First-principles data

Compound & Space group & Case & Theory & Remark & Result \\
\hline
chalcopyrite BeGeP2 & - & - & hybrid DFT (HSE06) & - & calculated band gap 1.6 eV \\
Mg3Se2S & #9 & (101) surface & DFT (r2SCAN) & - & surface energy 0.6 J/m2 \\
Pr2Sn2O7 & Fd-3m & - & DFT (r2SCAN) & - & formation energy -2.8 eV/atom \\
MgZn2Se3 & Cc & - & derived from AMSET without the carriers' screening of phonons (r²SCAN's bands fitted to HSE06's, with spin-orbit coupling), and from the phonons' Boltzmann equation (r²SCAN) & - & peak figure of merit with electrons at 900 K for the lattice scaled from 300 K 0.121 \\
GaSiP & Imm2 & - & r²SCAN+rVV10 & - & lattice thermal conductivity along a at 300 K by the Boltzmann equation in r2SCAN 54.12 W/(m K); lattice thermal conductivity along b at 300 K by the Boltzmann equation in r2SCAN 47.74 W/(m K); lattice thermal conductivity along c at 300 K by the Boltzmann equation in r2SCAN 47.16 W/(m K); free path beyond which half of the heat is carried at 300 K by the Boltzmann equation in r2SCAN 678.2 nm; mean lattice thermal conductivity with one isotope of each element at 300 K by the Boltzmann equation in r2SCAN 51.13 W/(m K); share of the heat-carrying phonons' scattering that is by four-phonon collisions at 300 K by the Boltzmann equation in r2SCAN 5.8 % \\
Cd3Te2S & #156 & - & DFT (r2SCAN) & - & electron-phonon coupling λ with 0.1 holes per atom in r2SCAN 0.34; logarithmic mean energy of the phonons that couple with 0.1 holes per atom in r2SCAN 5.1 meV; superconducting temperature by anisotropic theory with 0.1 holes per atom in r2SCAN 0.0 K; superconducting temperature with 0.1 holes per atom in r2SCAN 0.0 K \\
ZnCu2SiTe2S2 & #1 & temperature: 300 & r²SCAN+rVV10 & - & lattice thermal conductivity along c at 300 K by the Boltzmann equation in r2SCAN 6.18 W/(m K); rise in the lattice thermal conductivity in r2SCAN with dispersion forces at 300 K with one isotope of each element 1.92 % \\
Sn2Ti5 & #12 & (001) surface & DFT (PBEsol) & - & work function 3.3 eV \\
EuF2 & #225 & - & DFT (r2SCAN) & without scattering by electrons or spins & lattice thermal conductivity along a at 300 K by the Boltzmann equation in r2SCAN 6.11 W/(m K); lattice thermal conductivity along b at 300 K by the Boltzmann equation in r2SCAN 6.11 W/(m K); lattice thermal conductivity along c at 300 K by the Boltzmann equation in r2SCAN 6.11 W/(m K); mean lattice thermal conductivity with one isotope of each element at 300 K by the Boltzmann equation in r2SCAN 6.11 W/(m K); lattice thermal conductivity in its best direction at 300 K by the Boltzmann equation in r2SCAN 6.11 W/(m K) \\
MoNbSe4 & #187 & - & r²SCAN, from the optical spectrum & - & plasma energy of the free electrons 2.08 eV \\
ZrLa4N5 & #79 & - & DFT (PBEsol) & - & magnetic moment 0.0 μB/atom \\
Au3Er3Sb4 & #220 & (211) surface & r²SCAN+rVV10 & may be polar & surface energy 1.2 J/m2 \\
BaCs4I5 & #87 & start: r²SCAN & G0W0@r²SCAN & - & quasiparticle weight Z at the Fermi level by G0W0 from r2SCAN 0.566; narrowing of the bands at the Fermi level by G0W0 from r2SCAN -1 %; occupied bandwidth by G0W0 from r2SCAN 0.45 eV \\
NiBa3O4 & #167 & - & DFT (r2SCAN) & - & volume 18 Å³/atom \\
BiSb3Te3 & #166 & - & r²SCAN+rVV10 & - & density 6.90 g/cm³; energy above competing phases 6 meV/atom; cohesive energy 2.77 eV/atom; states at Fermi level 0.03 per eV per atom \\
SnSbTe3 & #160 & - & r²SCAN+rVV10 & - & bulk modulus 32 GPa \\